Simulation summary

According to DFT (PBEsol), Ga3AlSb4 (Cm) (+1.2% biaxial strain in the (001) plane) (remark: doubtful: the gap is so narrow that the bands may be crossed or inverted) has a theoretical direct band gap of 0.049 eV.
According to PET-OMat-S (machine-learned potential), zinc-blende InAs (F-43m) (-1% biaxial strain in the (001) plane) has a lowest zone-centre optic mode frequency (negative when imaginary) of 200.8 cm^-1.
According to DFT (PBE), a 2D form of SbVS4 has a work function of 5.7 eV.
According to DFT (PBE), ZrSi7C8 (P3m1) has a volume of 11 Å³ per atom.
According to DFT (PBEsol), a sheet of LaI2 (remark: without LO-TO splitting) has a highest phonon wavenumber at q = 0 (without LO–TO splitting) of 135 cm^-1.
According to GFN1-xTB (tight binding), Si2CN4 (Aea2) (+1.2% biaxial strain parallel to (001)) has a volume of 15 Å³ per atom.
At the PW91 level, AlIn5Pt3 (P3m1) (uniaxial [0001] strain of -1.5%) shows a DOS within ~0.2 eV of EF of 0.380 states/eV per atom.
According to DFT (PBE), HfTi2CrN4 (Pmmm) (-1% biaxial strain parallel to (001)) has a net magnetization of 0.2 μB/atom.